{"formula": "Pbcn-phase HfO2 with La and Nb substituting 6.25% and 6.25% of the cations, respectively", "case": "coherent with the (001) plane of the polar phase at -2% biaxial strain, in its own most stable orientation, one SQS supercell (Hf28La2Nb2O64)", "xc": "r2SCAN meta-GGA", "remark": "not checked against measurements", "shortest edge of the pseudocubic cell [Å]": 4.969, "middle edge of the pseudocubic cell [Å]": 5.171, "longest edge of the pseudocubic cell [Å]": 5.747}
{"formula": "Mo", "sg": "Im-3m", "case": "ordered alloy with Ga on 1 of 16 Mo sites, neutral Mo15Ga cell of symmetry Pm-3m, in tension along [100], other stresses relaxed", "xc": "r2SCAN meta-GGA", "remark": "not checked against measurements; earlier instabilities weren't tested", "ideal tensile strength (first peak of the true stress) [GPa]": 25.7, "engineering tensile strain at the peak stress [%]": 12.5, "change in the ideal tensile strength from the pure host's [%]": -18.4}
{"formula": "α-cristobalite SiO2(101) with 4.9 single silanols per nm²", "case": "band of the Si-O stretch of O bonded to Hf and Si (mixed with the Hf-O stretch of O bonded to Hf and Si; one mode per cell) at the reacting site after the step O-H* + Hf(OiPr)4 → O-Hf(OiPr)3* + iPrOH, 1.6 nm² cell", "xc": "rev-vdW-DF2", "remark": "the product may have lower forms", "mean length of the stretching bonds [Å]": 1.612}
{"formula": "diamond cubic Si", "sg": "Fd-3m", "case": "Pt on Si's site next to S on Si's site, net spin 0 μB at charge +2 and 1 μB at charge +1", "xc": "HSE06 hybrid DFT", "remark": "such values missed their lab check", "relaxation energy (charge +2, from the geometry of charge +1) [eV]": 0.12, "Huang Rhys factor (charge +2, from the geometry of charge +1)": 5.6, "effective phonon energy (charge +2, along the +2/+1 configuration coordinate) [meV]": 22, "relaxation energy (charge +1, from the geometry of charge +2) [eV]": 0.12, "Huang Rhys factor (charge +1, from the geometry of charge +2)": 5.5, "effective phonon energy (charge +1, along the +2/+1 configuration coordinate) [meV]": 22}
{"formula": "the second intermediate in the aqueous cleavage of the Si-H bond of SiH(NH2)2-H (a cluster model of hydrogen-rich nitride or polysilazane) by OH⁻", "case": "3 further explicit waters, etchant at 1 mol/L, associative path; at this point: with the bond broken and a new group on the center", "xc": "B3LYP-D4/C-PCM", "Si-H distance (bond to the leaving group) [Å]": 3.564, "Si-O distance (new bond) [Å]": 1.639, "angle between the new bond and the bond to the leaving group [degrees]": 37}
{"formula": "O-deficient site (V_O) with added F close to the a-HfO2/a-SiO2 interface", "case": "d_int = 1.5 Å (in a-SiO2, from interface #1)", "xc": "r2SCAN meta-GGA", "remark": "one site in one model; not checked against measurements", "binding energy (positive if bound) relative to interstitial F 4.8 Å into the amorphous SiO2 (Fermi level at the VBM of amorphous HfO2) [eV]": 3.47, "binding energy (positive if bound) relative to interstitial F 4.8 Å into the amorphous SiO2 (Fermi level at mid-gap of amorphous HfO2) [eV]": 3.47, "binding energy (positive if bound) relative to interstitial F 4.8 Å into the amorphous SiO2 (Fermi level at the CBM of amorphous HfO2) [eV]": 0.29}
{"formula": "amorphous In-Ga-Zn-O (In:Ga:Zn = 1:1:4)", "case": "O atom (of a hydroxyl; neighbours Zn at 2.03 Å (which has 4 O), Zn at 2.12 Å (5 O), In at 2.14 Å (5 O); H at 0.995 Å; 1.0 Å from the defect) at interstitial H (charge +1; as a hydroxyl; nearest metals Zn at 2.4 Å, Zn at 2.4 Å, Zn at 2.4 Å, Zn at 2.6 Å and In at 2.7 Å)", "xc": "LAK with a full core hole on r2SCAN geometries", "remark": "such values missed their lab check; a learned potential made the glass; includes a lasting rearrangement of the glass", "shift of the onset of the O K-edge absorption (relative to the same atom without the defect) [eV]": 1.68, "shift of the centroid of the O K-edge absorption (relative to the same atom without the defect) [eV]": 1.17}
{"formula": "amorphous In-Zn oxide (In:Zn = 5:1)", "case": "O atom (bonded to 1 In and 3 Zn; 3.18 Å from the defect) at an O vacancy (charge 0; the missing O was bonded to 2 In and 1 Zn; nearest metals Zn at 1.7 Å, In at 2.1 Å, In at 2.5 Å, Zn at 2.7 Å and In at 3.0 Å)", "xc": "HSE06 on r2SCAN geometries", "remark": "such values missed their lab check; a learned potential made the glass; it may ionize in a larger cell", "quadrupole coupling C_Q of ¹⁷O [MHz]": 1.10}
{"formula": "hydrogen interstitial (H_i) in the vicinity of the monolayer MoS2/a-SiO2 interface", "case": "depth of 5.1 Å in amorphous SiO2 from interface 2, 1 O neighbor(s) in charge state +1, 1 Si neighbor(s) in charge state -1", "xc": "TASK", "remark": "one site in one model; shallow levels aren't counted; its depth differs with its charge", "stable charge with the Fermi level at the VBM of monolayer MoS2 [e]": 1, "stable charge with the Fermi level at the CBM of monolayer MoS2 [e]": -1}
{"formula": "ZnTe (zinc telluride)", "sg": "F-43m", "measured": "a = 6.108 Å (sphalerite)", "xc": "r2SCAN meta-GGA", "lattice constant a [Å]": 6.116}
{"formula": "substrate-free Hf0.5Zr0.5O2 film 5 cation layers thick, cut parallel to the (111) plane of the non-polar Pbcn crystal", "case": "Miller indices referred to a 4.9 × 5.7 × 5.2 Å cell, alternating Hf and Zr planes, under -1.5% biaxial strain, clean surfaces", "xc": "PBEsol on r2SCAN+rVV10 geometries", "remark": "not checked against measurements; it may have no barrier to the lower form; only metastable", "surface energy (mean of both faces, relative to the equally strained crystal) [J/m2]": 1.30, "energy relative to the bulk monoclinic (P21/c) phase without strain [meV per cation]": 538.9, "vacuum level at the polarization's positive face minus that at its negative face [eV]": 0.09}
{"formula": "HfO2 (hafnia)", "sg": "Pca21", "case": "polar orthorhombic, axes b < c < a, uniaxial tension along [010], other stresses relaxed", "xc": "r2SCAN meta-GGA", "remark": "this method missed its lab check", "ideal tensile strength (first peak of the true stress) [GPa]": 42.8, "ratio of the ideal strength to the Young's modulus": 0.124}